rev-vdW-DF2 predicts that B1 Se1 (space group P-3m1, No. 164) has a calculated bandgap of 1.79 eV.

hybrid DFT (HSE06) predicts that In2 S1 Sn1 Te2 (space group P3m1, No. 156) (keeping the In2GeSTe2 lattice) has a wavenumber of the lowest-lying optical phonon at the Brillouin zone centre (negative if imaginary) of 41.32 1/cm.

HISS predicts that Al1 Pd2 Pt1 (space group I4/mcm, No. 140) has a density of states within about 0.4 eV of the Fermi energy of 0.391 states/eV per atom.

SCAN+rVV10 gives Au1 S2 Y1 (space group R-3m, No. 166) a formation enthalpy of -1.53 eV atom⁻¹.

DD-RSH-CAM predicts that Pb4 S2 Se1 Te1 (space group P4mm, No. 99) has a calculated lowest direct band-gap energy E_dir of 0.738 eV.

LC-ωPBE gives Al2 Mg1 Se4 (space group I-42m, No. 121) a calculated lowest direct band-gap energy E_dir of 7.934 eV.

hybrid DFT (HSE06) predicts that Bi1 In2 O6 Sb1 (space group Pmn21, No. 31) has a volume per atom of 13.6 A^3/atom.

Stillinger-Weber (force field) gives Hg3 S4 Zn1 (space group Amm2, No. 38) (at 2 GPa) a wavenumber of the lowest-lying optical phonon at the Brillouin zone centre (negative if imaginary) of 52.60 1/cm.

DFT (r2SCAN) gives Er2 O2 S1 (space group P-3m1, No. 164) a formation enthalpy of -3.60 eV atom⁻¹.

PET-MAD-S 1.6 (machine-learned potential) predicts that Mo2 Pt1 W1 (space group Ama2, No. 40) has an incompressibility of 246 GPa.

DFT (PBEsol) gives Se2 V1 (space group P42/mnm, No. 136) a volume per atom of 19.5 A^3/atom.

optB88-vdW predicts that Br2 K3 N4 Na1 (space group Cm, No. 8) has a volume per atom of 23.3 A^3/atom.

DFT (PBEsol) gives Al1 Sc1 Zr4 (space group Cmmm, No. 65) a wavenumber of the lowest-lying optical phonon at the Brillouin zone centre (negative if imaginary) of 94.61 1/cm.

r²SCAN+D3(BJ) predicts that Al4 S3 Se3 (space group Cm, No. 8) ([001] axis strained by +1%, remaining dimensions unchanged) has a calculated bandgap of 1.93 eV.

GLLB-SC gives MgGeTe2 (space group R-3m) a calculated bandgap of 0.95 eV.

DD-r²SCANH gives Br4 Cl1 I1 In2 (space group Cm, No. 8) (keeping the Sc2Br4ICl lattice) a calculated bandgap of 4.61 eV.

r²SCAN+D3(BJ) predicts that H2 I1 La1 (space group R-3m, No. 166) (+1.5% [11-20]/[1-100] shear strain) (remark: without LO-TO splitting) has a highest phonon wavenumber at q = 0 (without LO–TO splitting) of 1050 1/cm.

DFT (PBEsol) gives Cu1 Ni1 Ru2 (space group P4mm, No. 99) a c13 of 198.5 GPa, a c33 of 307.4 GPa, a c44 of 164.2 GPa, a polarization-averaged intraband plasma energy of 6.017 eV, an in-plane Drude plasma frequency of 6.494 eV and an intraband plasma frequency ωp (E ∥ c) of 4.926 eV.

DFT (PBEsol) predicts that As1 Au2 Cs3 Na1 P1 (space group Pm, No. 6) (remark: doubtful: it relaxed to a cell whose proportions differ from the given one's by over 8%) has an electron effective mass m* of 0.43 mₑ.

DFT (r2SCAN) gives Mo3 Ta5 (space group Cmmm, No. 65) a density of states within about 0.2 eV of the Fermi energy of 0.826 states/eV per atom.

DFT (PBEsol) gives Ti2SiSn (space group I-4m2) a density of states within about 0.2 eV of the Fermi energy of 0.781 states/eV per atom, a mean Fermi speed of 3.130 10⁵ m/s, a VRH shear modulus G of 69.44 GPa, an isotropic Young's modulus in the Voigt–Reuss–Hill (VRH) scheme of 176.9 GPa, a c11 of 211.9 GPa and a c12 of 146.6 GPa.

DFT (PBEsol) predicts that Br1 Cl2 F4 I1 K4 (space group Amm2, No. 38) ((001) plane strained biaxially by -4.5%, remaining dimensions unchanged) has a static εr of 7.1.

hybrid DFT (HSE06) gives Al2 As3 Ga2 P1 (space group Pmm2, No. 25) a formation enthalpy of -0.56 eV atom⁻¹.

MACE-MPA-0 (machine-learned potential) predicts that Ag4Zn2Al (space group I4/mmm) (remark: doubtful: it relaxed to a cell whose proportions differ from the given one's by over 8%) has a volume per atom of 17.8 A^3/atom.